| Crystal | Symmetry | Case | Theory | Result |
|---|---|---|---|---|
| HfCu4Ag | F-43m | - | r2SCAN with the coupling to phonons | electronic heat capacity coefficient γ_el (r2SCAN functional) 11.68 mJ/(mol K²) |
| Fe8Ga2Ge (010) surface | C2/m | - | r2SCAN | electron work function 4.67 eV |
| Rb3Au3Sb2 | R-3m | temperature: 300 | Boltzmann equation in PBEsol | PBEsol-BTE average phonon linewidth normalized by frequency at 300 K 34.82 % |
| CaTaN2 | R-3m | - | r2SCAN | density 8.61 g cm⁻³; energy relative to competing phases 16 meV atom⁻¹; cohesive energy 6.34 eV/atom; density of states at the Fermi level 0.31 per eV per atom |